Relaxed structures from a DFT study of a Ge vacancy near the interface of pseudomorphic Ge on Si(001)

They can include metastable forms and reference structures, such as a clean host or a free molecule. Learned potentials proposed many of the starting structures, and made any amorphous part.

A periodic cell (Ge239Si240, charge -2), relaxed in HSE06:
479
Lattice="12.174 12.174 0 -12.174 12.174 0 0 0 33.8162" pbc="T T T"
Ge -0.61 1.826 0.706
Ge 3.042 3.044 0.705
Ge -1.827 5.477 0.706
Ge 1.826 6.696 0.705
Ge -6.697 7.912 0.704
Ge 5.479 7.914 0.706
Ge -3.043 9.13 0.702
Ge 9.13 9.13 0.705
Ge 0.609 10.349 0.703
Ge -7.915 11.565 0.703
Ge 4.261 11.567 0.706
Ge -4.263 12.784 0.702
Ge 7.912 12.784 0.706
Ge -0.609 14.002 0.704
Ge 3.044 15.22 0.705
Ge -5.479 16.436 0.706
Ge 6.696 16.436 0.705
Ge -1.827 17.652 0.705
Ge 1.825 18.868 0.705
Ge 0.608 22.52 0.706
Ge -0.001 -0.001 2.172
Ge -1.218 3.651 2.173
Ge 2.434 4.87 2.173
Ge -6.087 6.088 2.172
Ge 6.086 6.088 2.173
Ge -2.435 7.305 2.171
Ge 1.217 8.524 2.17
Ge -7.306 9.738 2.169
Ge 4.869 9.741 2.172
Ge -3.653 10.957 2.166
Ge 8.521 10.957 2.172
Ge 0 12.176 2.169
Ge -8.523 13.39 2.17
Ge 3.653 13.396 2.172
Ge -4.871 14.609 2.171
Ge 7.305 14.61 2.172
Ge -1.219 15.826 2.172
Ge 2.434 17.044 2.174
Ge -2.437 19.477 2.172
Ge 1.216 20.692 2.172
Ge -3.044 3.042 3.637
Ge 0.608 4.26 3.635
Ge 4.26 5.48 3.635
Ge -4.261 6.695 3.634
Ge -0.609 7.914 3.632
Ge 3.043 9.132 3.633
Ge -5.477 10.345 3.627
Ge 6.696 10.349 3.635
Ge -1.829 11.568 3.628
Ge 10.346 11.564 3.635
Ge -10.349 12.782 3.633
Ge 1.825 12.789 3.632
Ge -6.697 14 3.632
Ge 5.48 14.002 3.636
Ge -3.045 15.219 3.634
Ge 0.606 16.436 3.636
Ge 4.262 17.652 3.636
Ge -4.262 18.872 3.637
Ge -0.611 20.086 3.636
Ge 3.043 21.299 3.632
Ge 1.219 2.433 5.097
Ge -3.648 4.871 5.098
Ge 0.003 6.09 5.095
Ge 3.649 7.307 5.097
Ge -4.868 8.523 5.095
Ge 7.301 8.525 5.101
Ge -1.221 9.744 5.089
Ge -9.741 10.95 5.091
Ge 2.436 10.964 5.091
Ge -6.085 12.17 5.089
Ge 6.088 12.176 5.099
Ge -2.438 13.391 5.095
Ge 9.741 13.389 5.101
Ge 1.213 14.611 5.102
Ge -7.309 15.824 5.095
Ge 4.871 15.827 5.102
Ge -3.658 17.043 5.099
Ge -0.003 18.26 5.102
Ge 3.656 19.476 5.102
Ge -1.22 21.912 5.099
Ge 0.606 10.358 6.546
Ge -7.911 11.556 6.546
Ge -0.608 1.826 6.563
Ge 3.041 3.047 6.562
Ge -1.821 5.479 6.561
Ge 1.828 6.693 6.562
Ge -6.688 7.908 6.566
Ge 5.476 7.913 6.563
Ge -3.041 9.129 6.559
Ge 9.127 9.135 6.567
Ge 4.262 11.564 6.559
Ge -4.265 12.785 6.559
Ge 7.915 12.779 6.567
Ge -0.618 14.006 6.566
Ge 3.042 15.219 6.564
Ge -5.485 16.435 6.561
Ge 6.701 16.434 6.564
Ge -1.833 17.654 6.564
Ge 1.826 18.869 6.564
Ge 0.606 22.524 6.559
Ge -1.192 3.66 8.025
Ge 2.434 4.87 8.031
Ge -6.071 6.085 8.034
Ge 6.06 6.08 8.025
Ge -2.417 7.31 8.024
Ge 1.215 8.539 8.002
Ge -7.304 9.737 8.022
Ge 4.86 9.738 8.027
Ge -3.653 10.957 8.02
Ge 8.521 10.957 8.042
Ge -12.166 12.176 8.027
Ge -0.002 12.177 8.022
Ge -8.521 13.375 8.002
Ge 3.655 13.391 8.023
Ge -4.89 14.604 8.024
Ge 7.316 14.61 8.029
Ge -1.235 15.829 8.034
Ge 2.434 17.044 8.031
Ge -2.448 19.478 8.029
Ge 1.213 20.697 8.023
Ge -3.021 3.049 9.482
Ge 0.616 4.263 9.51
Ge 4.252 5.477 9.51
Ge -4.233 6.692 9.495
Ge -0.582 7.904 9.483
Ge -9.135 9.135 9.486
Ge 3.035 9.111 9.483
Ge -5.478 10.35 9.487
Ge 6.686 10.337 9.497
Ge -1.828 11.564 9.487
Ge 10.356 11.577 9.497
Ge -10.341 12.803 9.482
Ge 1.829 12.779 9.486
Ge -6.724 14.01 9.484
Ge 5.487 13.997 9.485
Ge -3.073 15.222 9.495
Ge 0.599 16.437 9.491
Ge 4.269 17.651 9.491
Ge -4.284 18.865 9.482
Ge -0.619 20.09 9.485
Ge -4.862 8.522 10.946
Ge -1.199 9.737 10.938
Ge 2.437 10.948 10.941
Ge -9.742 10.966 10.941
Ge -6.107 12.177 10.938
Ge -2.444 13.392 10.947
Ge 1.223 14.608 10.946
Ge 3.645 19.479 10.946
Ge 1.358 2.471 10.969
Ge -3.588 4.875 10.963
Ge 0.144 6.143 10.971
Ge 3.51 7.269 10.969
Ge 7.255 8.493 10.964
Ge 6.104 12.179 10.955
Ge 9.787 13.421 10.964
Ge -7.45 15.771 10.971
Ge 4.898 15.827 10.952
Ge -3.718 17.039 10.963
Ge -0.03 18.26 10.952
Ge -1.235 21.909 10.955
Ge -0.511 1.865 12.383
Ge -1.717 5.508 12.383
Ge -6.698 7.919 12.405
Ge 5.379 7.875 12.383
Ge -3.027 9.125 12.406
Ge 9.092 9.117 12.404
Ge 0.63 10.309 12.418
Ge -7.936 11.605 12.418
Ge 4.271 11.554 12.406
Ge -4.279 12.789 12.406
Ge 7.95 12.797 12.404
Ge -0.608 13.995 12.405
Ge 3.061 15.219 12.404
Ge -5.589 16.406 12.383
Ge 6.742 16.444 12.405
Ge -1.874 17.644 12.405
Ge 1.808 18.869 12.404
Ge 0.597 22.534 12.406
Ge 2.904 3.435 12.628
Ge 1.964 6.305 12.628
Ge 1.262 8.4 13.771
Ge -8.568 13.514 13.771
Ge 0.021 0.027 13.868
Ge -0.874 3.766 13.855
Ge 5.743 5.974 13.856
Ge -6.071 6.092 13.861
Ge -2.392 7.3 13.866
Ge 4.848 9.713 13.868
Ge -7.333 9.751 13.853
Ge -3.653 10.957 13.858
Ge 8.521 10.957 13.866
Ge 0.027 12.163 13.853
Ge 3.713 13.403 13.862
Ge -4.913 14.614 13.866
Ge 7.452 14.655 13.87
Ge -1.235 15.822 13.861
Ge 2.434 17.044 13.861
Ge -2.584 19.433 13.87
Ge 1.155 20.685 13.862
Ge -2.814 3.119 15.293
Ge 1.141 4.435 15.286
Ge 3.727 5.306 15.287
Ge -4.235 6.701 15.312
Ge -0.55 7.919 15.31
Ge 3 9.103 15.31
Ge -5.493 10.348 15.316
Ge 6.683 10.341 15.31
Ge -1.813 11.566 15.316
Ge 10.359 11.573 15.31
Ge -10.306 12.811 15.31
Ge 1.861 12.788 15.315
Ge -6.756 13.995 15.31
Ge 5.573 14.028 15.308
Ge -3.071 15.213 15.312
Ge 0.599 16.434 15.315
Ge 4.269 17.655 15.315
Ge -4.492 18.795 15.293
Ge -0.705 20.06 15.308
Ge 3.007 21.3 15.315
Ge 1.264 2.479 16.772
Ge -3.602 4.875 16.771
Ge 0.07 6.08 16.769
Ge 3.604 7.261 16.772
Ge -4.865 8.522 16.776
Ge 7.264 8.5 16.771
Ge -1.205 9.731 16.774
Ge 2.443 10.946 16.774
Ge -9.748 10.968 16.774
Ge -6.101 12.183 16.774
Ge 6.103 12.177 16.776
Ge -2.441 13.392 16.776
Ge 9.778 13.414 16.771
Ge 1.223 14.608 16.777
Ge -7.375 15.834 16.769
Ge 4.892 15.829 16.776
Ge -3.704 17.038 16.771
Ge -0.024 18.259 16.776
Ge 3.645 19.479 16.777
Ge -1.235 21.911 16.776
Si -0.573 1.85 18.171
Si -1.777 5.482 18.17
Si 1.814 6.736 18.241
Si -6.694 7.91 18.18
Si 5.441 7.891 18.171
Si -3.035 9.133 18.181
Si 9.107 9.117 18.168
Si 0.61 10.359 18.188
Si -7.916 11.555 18.188
Si 4.265 11.569 18.177
Si -4.27 12.78 18.181
Si 7.935 12.797 18.168
Si -0.612 14.004 18.18
Si -9.12 15.178 18.241
Si 3.055 15.218 18.177
Si -5.528 16.432 18.171
Si 6.729 16.435 18.169
Si -1.861 17.653 18.169
Si 1.813 18.87 18.177
Si 0.603 22.519 18.177
Si 0.009 0.008 19.525
Si -1.205 3.656 19.537
Si 2.434 4.87 19.547
Si -6.072 6.083 19.526
Si 6.073 6.084 19.537
Si -2.414 7.305 19.527
Si -7.303 9.732 19.538
Si 4.859 9.732 19.526
Si -3.653 10.957 19.535
Si 8.521 10.957 19.519
Si -0.003 12.182 19.538
Si 3.655 13.392 19.534
Si -4.892 14.609 19.527
Si 7.315 14.61 19.533
Si -1.234 15.831 19.526
Si 2.434 17.044 19.528
Si -2.446 19.478 19.533
Si 1.213 20.696 19.534
Si 1.21 8.553 19.575
Si -8.516 13.361 19.575
Si -3.034 3.045 20.892
Si 0.613 4.263 20.906
Si 4.255 5.477 20.906
Si -4.247 6.695 20.885
Si -0.615 7.926 20.914
Si 3.046 9.147 20.912
Si -5.477 10.345 20.897
Si 6.692 10.348 20.88
Si -1.829 11.569 20.897
Si 10.35 11.566 20.88
Si -10.352 12.767 20.912
Si 1.826 12.788 20.895
Si -6.691 13.988 20.914
Si 5.483 14.002 20.889
Si -3.059 15.219 20.885
Si 0.601 16.437 20.884
Si 4.267 17.651 20.883
Si -4.272 18.868 20.892
Si -0.615 20.086 20.889
Si 3.042 21.3 20.895
Si -3.648 4.87 22.25
Si -4.864 8.518 22.249
Si 7.302 8.526 22.247
Si 6.087 12.172 22.246
Si -2.442 13.396 22.25
Si 9.74 13.388 22.247
Si 1.213 14.614 22.248
Si 4.871 15.827 22.247
Si -3.657 17.044 22.25
Si -0.003 18.261 22.247
Si 3.655 19.473 22.248
Si -1.219 21.916 22.246
Si 1.216 2.43 22.259
Si -0.001 6.09 22.26
Si 3.652 7.31 22.259
Si -1.225 9.748 22.265
Si -9.742 10.944 22.264
Si 2.436 10.97 22.264
Si -6.081 12.165 22.265
Si -7.305 15.824 22.26
Si -0.611 1.822 23.612
Si 3.042 3.041 23.616
Si -1.827 5.479 23.614
Si 1.826 6.699 23.616
Si -6.693 7.911 23.607
Si 5.479 7.918 23.612
Si -3.048 9.133 23.619
Si 9.129 9.133 23.605
Si 0.608 10.353 23.616
Si -7.914 11.561 23.616
Si 4.264 11.573 23.615
Si -4.258 12.781 23.619
Si 7.913 12.781 23.605
Si -0.613 14.003 23.607
Si 3.042 15.221 23.606
Si -5.479 16.435 23.614
Si 6.697 16.436 23.607
Si -1.829 17.652 23.607
Si 1.826 18.867 23.606
Si 0.604 22.515 23.615
Si -1.219 3.65 24.969
Si 2.434 4.87 24.97
Si -6.086 6.086 24.968
Si 6.087 6.09 24.969
Si -2.436 7.305 24.972
Si 1.217 8.525 24.973
Si -7.303 9.735 24.97
Si 4.87 9.743 24.97
Si -3.653 10.957 24.978
Si 8.521 10.957 24.966
Si -0.003 12.179 24.97
Si 12.172 12.171 24.97
Si -8.522 13.389 24.972
Si 3.653 13.398 24.97
Si -4.87 14.609 24.972
Si 7.304 14.608 24.964
Si -1.219 15.828 24.967
Si 2.434 17.044 24.967
Si -2.436 19.48 24.964
Si 1.215 20.69 24.97
Si 0.607 4.26 26.327
Si 4.261 5.48 26.327
Si -4.262 6.696 26.329
Si -0.609 7.914 26.33
Si 3.044 9.133 26.328
Si -5.481 10.348 26.332
Si 6.696 10.35 26.327
Si -1.825 11.566 26.332
Si 10.346 11.564 26.327
Si -10.35 12.781 26.328
Si 1.826 12.786 26.326
Si -6.697 14 26.33
Si 5.479 14.004 26.327
Si -3.044 15.218 26.328
Si 9.128 15.217 26.326
Si 0.608 16.435 26.325
Si 4.261 17.653 26.325
Si -4.26 18.871 26.326
Si -0.611 20.084 26.326
Si 3.042 21.302 26.326
Si 1.216 2.434 27.686
Si -3.653 4.869 27.685
Si 0 6.087 27.686
Si 3.652 7.306 27.686
Si -4.87 8.521 27.688
Si 7.305 8.523 27.685
Si -1.217 9.74 27.688
Si -9.74 10.955 27.685
Si 2.434 10.959 27.685
Si -6.089 12.174 27.688
Si 6.087 12.176 27.684
Si -2.435 13.392 27.688
Si 9.737 13.391 27.685
Si 1.217 14.61 27.685
Si -7.305 15.827 27.686
Si 4.87 15.828 27.685
Si -3.653 17.045 27.685
Si -0.002 18.259 27.685
Si 3.651 19.477 27.685
Si -1.219 21.912 27.684
Si -0.61 1.826 29.043
Si 3.042 3.044 29.044
Si -1.827 5.478 29.043
Si 1.826 6.696 29.044
Si -6.697 7.913 29.044
Si 5.479 7.914 29.043
Si -3.044 9.131 29.045
Si 9.13 9.13 29.044
Si 0.61 10.349 29.045
Si -7.916 11.565 29.045
Si 4.261 11.567 29.043
Si -4.262 12.783 29.045
Si 7.912 12.784 29.044
Si -0.609 14.001 29.044
Si 3.043 15.219 29.043
Si -5.479 16.436 29.043
Si 6.695 16.436 29.044
Si -1.827 17.652 29.044
Si 1.825 18.869 29.043
Si 0.607 22.521 29.043
Si -0.002 0 30.401
Si -1.218 3.652 30.402
Si 2.434 4.87 30.402
Si -6.088 6.088 30.403
Si 6.086 6.088 30.402
Si -2.435 7.304 30.402
Si 1.218 8.522 30.402
Si -7.306 9.739 30.402
Si 4.87 9.74 30.401
Si -3.653 10.957 30.402
Si 8.521 10.957 30.402
Si 0 12.175 30.402
Si -8.524 13.392 30.402
Si 3.652 13.393 30.401
Si -4.871 14.609 30.402
Si 7.304 14.61 30.402
Si -1.218 15.826 30.402
Si 2.434 17.044 30.401
Si -2.436 19.478 30.402
Si 1.216 20.695 30.401
Si -3.044 3.044 31.761
Si 0.608 4.261 31.762
Si 4.26 5.479 31.762
Si -4.261 6.696 31.761
Si -0.608 7.913 31.761
Si 3.045 9.131 31.761
Si -5.48 10.348 31.761
Si 6.695 10.349 31.761
Si -1.826 11.566 31.761
Si 10.347 11.565 31.761
Si -10.35 12.783 31.761
Si 1.827 12.784 31.761
Si -6.698 14.001 31.761
Si 5.478 14.001 31.761
Si -3.045 15.218 31.761
Si 0.608 16.435 31.761
Si 4.26 17.653 31.761
Si -4.262 18.87 31.761
Si -0.61 20.087 31.761
Si 3.042 21.304 31.761
Si 1.216 2.435 33.116
Si -3.652 4.87 33.115
Si 0 6.087 33.115
Si 3.652 7.305 33.116
Si -4.87 8.522 33.114
Si 7.304 8.522 33.115
Si -1.217 9.739 33.113
Si -9.742 10.956 33.114
Si 2.436 10.958 33.114
Si -6.089 12.174 33.113
Si 6.086 12.175 33.115
Si -2.436 13.392 33.114
Si 9.738 13.392 33.115
Si 1.217 14.61 33.115
Si -7.305 15.827 33.115
Si 4.869 15.828 33.115
Si -3.653 17.043 33.115
Si -0.001 18.26 33.115
Si 3.651 19.478 33.115
Si -1.218 21.913 33.115
